ωB97M-V//ωB97X-D3(BJ) gives gaseous CH2FC (remark: not checked against measurements) an IP_ad (cation rearranges during geometry optimization) of 6.50 eV.
rev-vdW-DF2//r2SCAN+rVV10 gives tricarbonyl(trimethylenemethane)ruthenium adsorbed on a full inhibitor layer of acetylacetone (enol) (bound by Hacac → C5H7O2* + ½ H2; 3.4 per nm²), less one molecule per cell, on clean TiN(100) surface (simulation cell cross-section 1.78 nm²) (remark: not checked against measurements; its electronic state is in doubt) a molecular adsorption energy (negative if bound) of -0.32 eV.
r2SCAN+rVV10 gives HCl on an a-InGaZnO$_{4}$ surface with an OH density of 6.9 nm⁻² (molecular adsorption, coverage 0.86 nm⁻²) (remark: one small patch, and a learned potential made the glass; the surface is metastable, as it has a lower form; at best metastable, as a reacted form is lower in r2SCAN+rVV10) a surface distortion energy of 0.01 eV, an adsorbate preparation energy of 0.00 eV, an interaction energy of the strained adsorbate and surface in the distortion/interaction analysis of -0.29 eV, a ΔE$_{c}$,nl on adsorption (nonlocal dispersion term) of -0.13 eV, a change in zero-point energy upon adsorption of 0.03 eV and a maximum adsorbate vibrational wavenumber (harmonic approximation) of 2931 cm-1.
r²SCAN predicts that Al$_{\mathrm{Ga}}$–N$_{\mathrm{i}}$ in wurtzite GaN (P6$_{3}$mc) (charge -1, C1 symmetry, local vibrational mode: the 5th highest of 8, in a phonon gap) has a mode KE fraction on one Ga (1.81 Å from defect N) of 0.03 and a proportion of the vibrational mode's kinetic energy carried by an N neighbour 1.93 Å away from the Al of the defect (lesser share of 2 such neighbours) of 0.03.
r2SCAN+rVV10 predicts that the removal of one surface atom as Si(g) on 4H-SiC(0001), with one H on each top Si atom, after adsorbing 1.0 O per nm² (0.98 nm^2 surface supercell) (remark: not checked against measurements; an upper bound; on the hexagonally stacked one of this polytype's two terraces) has an E$_{rem}$, lowest value among the sites found, any ligands sourced from the surface of 11.63 eV.
transition-state theory on rev-vdW-DF2//r2SCAN+rVV10 gives tetrakis(dimethylamido)titanium adsorbed on a full inhibitor layer of acetylacetone (enol) (bound by Hacac → C5H7O2* + ½ H2; 2.5 per nm²), less one molecule per cell, on Ru (0001), bare (in-plane cell area 1.57 nm², pressure of the gas 10 Pa) (remark: not checked against measurements; with estimated vibrations) a log10 of the equilibrium site occupancy (fraction of sites) by the intact molecule at 250 °C, neglecting reactions of -8.4.
r2SCAN+rVV10 gives the reaction HfCp(NMe2)3 → Hf(C5H5)(NMe2)2* + NMe2* (HfCp(NMe2)3 = (cyclopentadienyl)tris(dimethylamido)hafnium) at a full inhibitor layer of butyl(dimethylamino)dimethylsilane (bound by SiMe2(nBu)(NMe2) → SiC8H20N* + ½ H2; 1.3 per nm²) on Cu (111), bare (simulation cell cross-section 1.48 nm²) (remark: the inhibitors move aside, over an unknown barrier) an atoms-in-molecules (AIM) charge of the reacting Hf atom at the transition state of 2.22 e and an atoms-in-molecules (AIM) charge of the reacting N atom at the transition state of -1.14 e.
LAK predicts that O interstitial in a stack of monoclinic HfO$_{2}$(001) between two TaC(001) electrodes (in monoclinic HfO$_{2}$, 7.9 Å from the outermost electrode plane at interface 1, 7.5×10¹³ cm⁻²) (remark: one site in one model; the defect moves or rebonds away from this site) has a charge state at the electrode Fermi level of -2 e, a Bader electron transfer from the defect to the electrode of -0.84 and a Bader charge on O of -1.36 e.
harmonic transition-state theory on r2SCAN+rVV10//rev-vdW-DF2 gives the reaction SiF4* → SiF3* + F* on Mo(321) precovered with 16.2 Si per nm² (1.11 nm² cell) (remark: the same calculation in rev-vdW-DF2 missed its lab check on clean surfaces' barriers) a decadic logarithm of the forward rate coefficient in s⁻¹ at 200 °C of -0.5, a decadic logarithm of the forward rate coefficient in s⁻¹ at 300 °C of 1.7, a decadic logarithm of the forward rate coefficient in s⁻¹ at 400 °C of 3.2 and a common logarithm of the reaction probability per molecule striking the surface from the gas at 300 °C of -10.9.
LDA gives TiO$_{2}$ (rutile) ((100) film strained 50% of the way to the lattice of RhO2, space group Pnnm, the ideal rutile cell's axes) (remark: the same calculation in r2SCAN+rVV10 missed its lab check; functionals disagree on whether it's polar; r2SCAN+rVV10 missed a lab check of how strain shifts anatase's soft mode; undoped rutile TiO2 comes out much too soft) a frequency of the soft mode polarized along a of 100 cm-1, a soft-mode frequency along the b axis of 109 cm-1, a frequency of the soft mode polarized along c of 25 cm-1, a fractional soft-mode contribution to ε$_{ion}$ along a of 0.99, a soft-mode dielectric strength normalised to the sum over all polar phonons (E ∥ b) of 0.98 and a fraction of the c-axis ionic permittivity due to the soft mode of 1.
transition-state theory on rev-vdW-DF2//r2SCAN+rVV10 gives the etch step F2(g) → F (on a further Si) + F (on its neighbour Si and a further Si), with the surface's Si-Si parted (the first reaction of F2 near the Si-Si back bond of (*Si)3SiF) on Si(111), with one F on each top Si atom (1.15 nm² cell) (remark: r2SCAN+rVV10 missed its lab check on barriers; another bond may react more easily) a log10 of the rate in s⁻¹ at which a free site reacts over the barrier with the gas at 1 Torr, 25 °C of 0.2, a log10 of the rate in s⁻¹ at which a free site reacts over the barrier with the gas at 1 Torr, 250 °C of 1.5 and a log10 of the rate in s⁻¹ at which a free site reacts over the barrier with the gas at 1 Torr, 600 °C of 2.4.
RPBE//rev-vdW-DF2 gives the reaction Ta((CH3)3CN)(N(CH3)2)2N* → Ta((CH3)3CN)(N(CH3)2)N* + N(CH3)2* on N-terminated ε-TaN(10-11) a reaction barrier measured from the adsorbed reactant of 0.84 eV.
transition-state theory with Eckart tunneling on r2SCAN-D4//ωB97X-D3(BJ) predicts that the gas-phase reaction SiCl3(CH2CH2CH3) + cyclo[CH2SiH2CH2SiH2] → SiCl2(CH2CH2CH3)(CH2SiH2CH2SiH2Cl) (second reactant: a molecular model of a carbosilane ring of two Si; surface modeled: a low-k organosilicate) (remark: not checked against measurements) has a decadic logarithm of the reaction rate constant in cm³ per molecule per second at 100 °C in the high-pressure limit of -41.5, a decadic logarithm of the reaction rate constant in cm³ per molecule per second at 200 °C in the high-pressure limit of -36.1, a decadic logarithm of the reaction rate constant in cm³ per molecule per second at 300 °C in the high-pressure limit of -32.6 and a decadic logarithm of the reaction rate constant in cm³ per molecule per second at 400 °C in the high-pressure limit of -30.1.
CCSD(T)//ωB97X-D3(BJ) predicts that dissociative electron attachment to gas-phase RuCl2(OH) yielding Cl⁻ and RuCl(OH) (remark: not checked against measurements; a ground state's spin is unsure) has a thermodynamic threshold (T = 0 K) of -0.95 eV.
transition-state theory on rev-vdW-DF2//r2SCAN+rVV10 gives the reaction C2F3O2* + H* → CHF3 + CO2* at a full inhibitor layer of CF3COOH (bound by CF3COOH + NH2* → C2O2F3* + NH3; 3.4 per nm²) on a-Si$_{3}$N$_{4}$ with 4.3 NH$_{2}$/nm² and 4.3 NH/nm² (simulation cell cross-section 1.16 nm²) (remark: r2SCAN+rVV10 missed its lab check on layers' densities and losses; its edge-sharing tetrahedra may be unusually reactive; one patch of a glass that a learned potential made; the slab has a lower form) an Arrhenius E$_{a}$,fwd at 250 °C of 2.67 eV, a log10[k₊ (s⁻¹)] for the forward reaction at 250 °C of -12.0, a log10 of the reverse rate constant in s⁻¹ at 250 °C of -16.1, an E$_{a}$ for desorption of the gaseous product (Arrhenius, 250 °C) of 0.29 eV and a log10 of the first-order rate constant for desorption of the gaseous product in s⁻¹ at 250 °C of 12.6.
GGA-PBEsol predicts that Al_6 on clean tetragonal W$_{2}$N(001) (β-Mo$_{2}$N structure) (lowest-energy geometry found, no chemical reaction with the support) (remark: the same calculation in r2SCAN+rVV10 missed its lab check; the surface is metastable, as it has a lower form) has an E$_{b}$/n relative to isolated adatoms (positive = attractive) of -0.01 eV, a ΔE for detaching one adatom to infinite separation on the surface of -0.34 eV, a formation energy per atom with respect to bulk metal of -0.69 eV, a per-atom atomization energy of the supported cluster, to free atoms and the bare surface of 4.50 eV, a binding energy relative to separate adsorbed clusters of 4 and 2 atoms (positive if bound) of 0.04 eV and a binding energy relative to separate adsorbed clusters of 3 and 3 atoms (positive if bound) of -0.19 eV.
r2SCAN+rVV10 predicts that the reaction Ru(dmbd)(CO)3 → Ru(dmbd)(CO)2* + CO* (dissociative adsorption; dmbd = 2,3-dimethylbutadiene) on bare W(110) (1.13 nm² cell) (remark: this method missed its lab check on barriers) has a forward reaction barrier from the adsorbed state of 0.68 eV, an apparent barrier referenced to separated reactants of -4.99 eV and an E$_{a}$,rev of 0.37 eV.
DD-RSH-CAM gives the Fe$_{\mathrm{Si}}$ defect in ordered Ge$_{0.25}$Si$_{0.75}$ (P-4m2) (ordered alloy, host site 2g (neighbors: 2 × Si, 2 × Ge, ⟨d⟩ = 2.38 Å)) (remark: a further charge may be stable; this method missed its lab check) a highest stable charge state of 0.00 e and a lowest stable charge state of -1 e.
r2SCAN+rVV10 predicts that the polar Pca2₁ phase of ZrO$_{2}$ with 6.25 cat.% Gd and compensating vacancies on 1.56% of O sites (biaxially strained (0%) (111) film, single Zr$_{30}$Gd$_{2}$O$_{63}$ SQS, coherent polarization reversal, O-crossing path through Pbcm (cation planes traversed)) has an average relative displacement of anions and cations on polarization reversal of 0.736 Å and an average effective charge carried by an anion during switching of -2.00 e.
r²SCAN predicts that MnP-structured NiSi(010) on both sides of 28.1 O atoms per square nanometre (stack given from the bottom upwards, close-packed rows aligned) (remark: this method missed its lab check; an idealized interface; the parted faces rebuild; a lower structure may exist) has a W$_{sep}$,min of 0.89 J/m2.
r2SCAN-D4//PBE0-D3(BJ) gives the gas-phase reaction Rh(acac)(cod) → Rh(cod) + acac (acac: acetylacetonato, cod: 1,5-cyclooctadiene) (remark: not checked against measurements) a bond dissociation enthalpy (BDE) at 298 K of 429.3 kJ mol⁻¹.
ωB97M-V//ωB97X-D3(BJ) gives gaseous Ni(CO)3(PMe3) (name: tricarbonyl(trimethylphosphine)nickel) (remark: not checked against measurements; the double hybrid and the other functionals disagree; the ion is at best metastable) a vertical detachment energy (VDE) of the anion of 0.35 eV.
rev-vdW-DF2//r2SCAN+rVV10 predicts that the reaction Hf(CH3CN)* + 4 F* → Hf vacancy + HfF4(CH3CN)(g) at a top Hf atom (originally bonded to 6 F) on HfF4(100) (1.52 nm² cell) (remark: not checked against measurements) has an energy change on desorption of the etch product of 3.44 eV.
DLPNO-CCSD(T)/CBS//B3LYP-D4 plus ωB97M-V/SMD solvation gives the aqueous cleavage of the Si-N bond of Si(OH)2-NH in the ring Si(OH)2NH(SiH2NH) (a cluster model of silicon nitride) by OH⁻ (3 further explicit waters, etchant at 1 mol/L, associative path) (remark: this method missed its lab check; the change with temperature is unreliable; ωB97M-V's Si-N barriers are far below those from measured etch rates) a common logarithm of the transition-state theory (TST) rate per bond per second in 1 molar etchant at 80 °C of 4.4.
ωB97X-D3(BJ) predicts that gaseous CoI3⁻ (quartet, anion of: cobalt triiodide) has a q$_{Hirshfeld}$(Co) of 0.16 e, a partial charge per I atom (Hirshfeld) of -0.39 e, a Co Hirshfeld spin population of 2.65 and a Hirshfeld spin population on each I atom of 0.12.
r2SCAN+rVV10 predicts that one K atom on free-standing monolayer 1T-HfS2 with one S vacancy in the upper face (where it lands from below) has a Q$_{B}$(K) of 0.90 e, a site-projected moment of K (Hirshfeld scheme) of 0.00 Bohr magnetons, a net magnetic moment (spin) of 1 Bohr magnetons and a shortest potassium–sulfur distance of 3.09 Å.
ωB97M-V with measured sublimation enthalpies and rev-vdW-DF2's formation energy of the solid predicts that the reaction Co(acac)3(g) + 1/2 Si2H6(g) → CoSi(s) + 9/4 CH3CHCHC(CH3)O(g) + 15/4 CO(g) + 3 H2(g) (acac: acetylacetonate) (remark: this method missed its lab check) has an enthalpy of reaction at 298 K of 2.73 eV.
optB86b-vdW on r2SCAN geometries predicts that Ru diffusing by the vacancy mechanism in V$_{2}$AlC (P6$_{3}$/mmc) (replacing aluminum, with an aluminum-site vacancy as its partner) (remark: the same calculation in r2SCAN missed its lab check; diffusion in real samples may be far faster) has an equilibrium-vacancy diffusion activation energy with μ_Al set to bulk Al of 3.95 eV.
ωB97M-V//r2SCAN+rVV10 gives the reaction O-H* + PCl3 → O-PCl2* + HCl on amorphous SiO$_{2}$ with 4.1 OH per 100 Å² of surface (simulation cell cross-section 1.45 nm²) (remark: r2SCAN+rVV10 missed its lab check on barriers; one patch of a glass that a learned potential made; the slab has a lower form) a transition-state energy relative to the adsorbed state of 1.61 eV and a transition-state energy referenced to the reactants at infinite separation of 0.94 eV.
ωB97M-V/SMD//B3LYP-D4 gives the third transition state in the aqueous cleavage of the Si-N bond of SiF3-N(SiH3)2 (a cluster model of silicon nitride) by water (helped by F⁻) (3 further explicit waters, etchant at 1 mol/L, associative path; at this point: 2 H transfers) a Si-N WBO (bond to leaving group) of 0.57, an IAO atomic charge at the Si centre of 1.91 e and a leaving-nitrogen IAO charge of -1.33 e.
r²SCAN gives a Zn atom (bonded to 4 O; 3.11 Å from the defect) at interstitial H (charge -1; as H on metal; nearest metals Zn at 1.7 Å, Zn at 1.8 Å, In at 2.8 Å, Zn at 2.9 Å and Zn at 3.1 Å) in non-crystalline In-Zn oxide of metal composition In:Zn = 1:1 (remark: not checked against measurements; a learned potential made the glass; usually not the lowest form at this charge; without the cell's charged background, about 0.2 eV higher per unit of positive charge; with the core hole its sign may differ) a Zn 1s binding energy shift in the initial-state approximation, relative to the Zn mean in the pristine film of 0.14 eV and a Zn 1s BE shift (initial state only, same atom, defective minus pristine) of -0.13 eV.
r²SCAN predicts that an O atom (bonded to 1 In, 1 Ga and 2 Zn at 1.84 to 2.27 Å) in In-Ga-Zn oxide (amorphous, 2:1:2 metal atomic ratio) (quenched structure 1, no defects) (remark: such values missed their lab check; a learned potential made the glass) has a ¹⁷O QCC (C_Q) of -3.96 MHz and a quadrupole asymmetry parameter η of 0.62.